First-principles data

rhombohedral YOF, Co_{Y} by DD-RSH-CAM (remark: less sure for a partly filled d or f shell; the carriers may be the host's own; a charge may not be stable; the host's gap may be too wide; this method missed its lab check) => (+3/0) level relative to the valence band maximum 2.20 eV, (+3/0) level's depth below the conduction band minimum 6.32 eV, (−2/−4) level relative to the valence band maximum 8.08 eV, (−2/−4) level's depth below the conduction band minimum 0.45 eV
zincite (ZnO), Co_{Zn}, total magnetic moment 4 μB for q = +1 and 3 μB for q = 0 by r2SCAN (remark: this method missed its lab check) => (+1/0) level relative to the valence band maximum 0.58 eV, donor ionization energy (+1/0) 0.68 eV
zircon-type HfSiO₄, Gd_{Hf} by r2SCAN with HSE06 band edges + a polaron self-interaction correction (remark: the host's gap may be too narrow; this method missed its lab check; 4f levels left out) => acceptor ionization energy (0/−1) 0.85 eV, (0/−1) level's depth below the conduction band minimum 6.40 eV
BN (F-43m), (Si_{B} + S_{N}) complex, most stable geometry for each charge state by HSE06 (remark: the pair may not be bound; not checked against measurements) => (+2/+1) level relative to the valence band maximum 4.27 eV, ∂(ε(+2/+1) − E_VBM)/∂P 1 meV/GPa, pressure dependence of the (+2/+1) level depth below E_C, d(E_C − E_T)/dP 2 meV/GPa
interstitial W inside the layer of free-standing monolayer WSi₂N₄ by rev-vdW-DF2 (remark: the same atoms are lower as another defect; such values missed their lab check) => (+1/0) level relative to the valence band maximum 0.27 eV, donor ionization energy (+1/0) 1.81 eV, ε(+1/0) vs. vacuum -5.08 eV, acceptor ionization energy (0/−1) 1.89 eV, (0/−1) level's depth below the conduction band minimum 0.19 eV, ε(0/-1) vs. vacuum -3.45 eV
α-quartz SiO2 (P3221), S on O's site next to interstitial Li, net spin 1 μB at charge 0 and 0 μB at charge -1 by r2SCAN (remark: one charge is never the lowest (negative U); this method missed its lab check) => acceptor ionization energy (0/−1) 4.66 eV, (0/−1) level's depth below the conduction band minimum 1.95 eV
Ru on Te's site in free-standing monolayer 2H-MoTe2 by r2SCAN+rVV10 (remark: such values missed their lab check) => (+1/0) level relative to the valence band maximum -0.07 eV, donor ionization energy (+1/0) 1.25 eV, ε(+1/0) vs. vacuum -5.15 eV, acceptor ionization energy (0/−1) 0.81 eV, (0/−1) level's depth below the conduction band minimum 0.37 eV, ε(0/-1) vs. vacuum -4.27 eV
4H-SiC (P6₃mc), (Cl_{C} + As_{Si}) complex, C(h) and Si(h) sites, total moment 0 μB at q = +2 and 1 μB at q = +1, metastable geometry at q = +2 by r2SCAN (remark: depends on the cell's size; this method missed its lab check) => (+2/+1) level relative to the valence band maximum 1.75 eV, (+2/+1) level's depth below the conduction band minimum 0.86 eV
α-Al2O3 (R-3c), Ga on Al's site next to interstitial O, in its lowest form at each charge by DD-r2SCAN (remark: not checked against measurements) => (+1/0) level relative to the valence band maximum 2.27 eV, ∂(ε(+1/0) − E_VBM)/∂P -11 meV/GPa, pressure dependence of the (+1/0) level depth below E_C, d(E_C − E_T)/dP 62 meV/GPa
wurtzite GaN, (V_{Ga} + Al_{Ga}) complex, total magnetic moment 1 μB for q = -2 and 0 μB for q = -3 by HISS (remark: this method missed its lab check) => (−2/−3) level relative to the valence band maximum 2.64 eV, (−2/−3) level's depth below the conduction band minimum 1.42 eV
diamond cubic Si (Fd-3m), Pt on Si's site next to interstitial C, net spin 0 μB at charge 0 and 1 μB at charge -1, in a metastable form at charge -1 by r2SCAN (remark: the same atoms are lower as another defect; the spin is unsure; this method missed its lab check) => acceptor ionization energy (0/−1) 0.51 eV, (0/−1) level's depth below the conduction band minimum 0.27 eV
ordered In₀.₅Al₀.₅P (P-4m2), Re_{Al} by HSE06 (remark: spin-orbit coupling matters here, and is left out; less sure for a partly filled d or f shell; a charge may not be stable) => (+2/+1) level relative to the valence band maximum 0.20 eV, (+2/+1) level's depth below the conduction band minimum 2.07 eV
ordered Ga₀.₇₅Al₀.₂₅P (P-43m), Tiᵢ, ordered alloy by HSE06 (remark: a lower state may be missing; less sure for a partly filled d or f shell; a charge may not be stable; this method missed its lab check) => (+3/+2) level relative to the valence band maximum 0.15 eV, (+3/+2) level's depth below the conduction band minimum 2.13 eV
zinc-blende ZnS (F-43m), Ge on Zn's site, net spin 0 μB at charge +2 and 1 μB at charge +1 by HSE06 => (+2/+1) level relative to the valence band maximum 1.67 eV, (+2/+1) level's depth below the conduction band minimum 1.71 eV
ordered Hf₀.₅Zr₀.₅O₂ (Pc), (Hᵢ + W_{Hf}) complex, M_tot = 2 μ_B at q = +1, M_tot = 1 μ_B at q = 0, metastable state at q = +1 by DD-r2SCAN => (+1/0) level relative to the valence band maximum 4.13 eV, donor ionization energy (+1/0) 2.20 eV
tungsten oxide WO₃ (P2₁/c), Ptᵢ by r2SCAN with HSE06 band edges (remark: a lower state may be missing; spin-orbit coupling matters here, and is left out; less sure for a partly filled d or f shell; an unsure finite-size correction; the carriers may be the host's own; a charge may not be stable; the host's gap is unsure) => (+6/+5) level relative to the valence band maximum 0.46 eV, (+6/+5) level's depth below the conduction band minimum 2.65 eV, (+5/+4) level relative to the valence band maximum 0.51 eV, (+5/+4) level's depth below the conduction band minimum 2.59 eV